DFT results

Ga3 Mn1 Rh4 (R-3m) by DFT-r2SCAN -> d ln M/d ln V 0.24, bulk modulus B 205 GPa
ZrV6P4 (P-6m2) by DFT-r2SCAN -> d ln M/d ln V 5.73, bulk modulus B 180 GPa
Ni1 Y3 Zn3 (Imm2) by DFT-r2SCAN -> d ln M/d ln V -0.08, bulk modulus B 67.9 GPa
κ-carbide Co3AlC by DFT-r2SCAN -> d ln M/d ln V 1.57, bulk modulus B 222 GPa
La6RhZn (I4/mmm) by DFT-r2SCAN -> d ln M/d ln V 1.00, bulk modulus B 37.4 GPa
Fe4 Gd1 P12 (Im-3) by DFT-r2SCAN -> d ln M/d ln V 0.73, bulk modulus B 163 GPa
Mn1 Nb1 Se4 Ti1 (P1) by DFT-r2SCAN -> d ln M/d ln V 0.74, bulk modulus B 64.1 GPa
Ga2 Y2 Zn1 (C2/m) by DFT-r2SCAN -> d ln M/d ln V 0.13, bulk modulus B 77.1 GPa